Computed values

Task: estimate the PBE result for a sheet of GaSe (+0.8% biaxial strain in its plane).
Answer: calculated band gap 1.96 eV

Q: What does PBEsol give for tantalum titanium vanadium silicide (TaTi2VSi4) (Pmmm, #47) (ε_biax = -3.6% in the (001) plane, all other strains zero)?
A: The calculated band gap is 0.00 eV.

Task: estimate the PBEsol result for scandium bismuth aluminum oxide (ScBiAl2O6) (P4/mmm, #123).
Answer: calculated band gap 1.94 eV

Task: estimate the HSE06@PBE result for indium gallium aluminum nitride (In2Ga3AlN6) (P3m1, #156).
Answer: calculated band gap 1.49 eV

Task: estimate the LDA result for Ge3Si (Cm, #8) (biaxially strained by +3% in the (001) plane).
Answer: calculated band gap 0.00 eV

Q: What does PBE give for Nb2CN (R-3m) (+1.5% biaxial strain in the (10-10) plane, other dimensions held)?
A: The calculated band gap is 0.00 eV.

Task: estimate the r2SCAN result for a sheet of Sb6SSe4Te4.
Answer: calculated band gap 0.86 eV

Task: estimate the PBE0@PBE result for In2SeS (P-6m2, #187) (ε_biax = +2% in the (0001) plane, all other strains zero).
Answer: calculated band gap 1.61 eV

Task: estimate the PBE0@PBE result for tin silicide (Sn3Si5) (C2/c, #15) (-2.4% strain applied along the [100] axis).
Answer: calculated band gap 1.44 eV

Q: What does WC give for titanium molybdenum vanadium nitride (TiMoVN3) (Imm2, #44) (pressurized to 9 GPa)?
A: The calculated band gap is 0.00 eV.

Q: What does LDA give for molybdenum tantalum niobium oxide (Mo2TaNbO8) (Cmm2, #35) (ε_biax = -4.5% in the (001) plane, all other strains zero)?
A: The calculated band gap is 0.00 eV.

Q: What does PBE+D3 give for an atomically thin sheet of copper monotelluride?
A: The calculated band gap is 0.00 eV.

In experiments on TaB2 (P6/mmm), the band gap is 0 eV (metallic, no gap).
Q: What does r2SCAN give for TaB2 (P63/mmc)?
A: The calculated band gap is 0.00 eV.

Task: estimate the LDA result for ZrGeSb (P4/nmm).
Answer: calculated band gap 0.00 eV

In experiments on GaAs (F-43m), the band gap is 1.43 eV (bulk).
Q: What does LAK give for zinc-blende GaAs (F-43m)?
A: The calculated band gap is 1.01 eV.

Q: What does HSE06@PBE give for NaLiSb2F12 (R-3m, #166)?
A: The calculated band gap is 7.39 eV.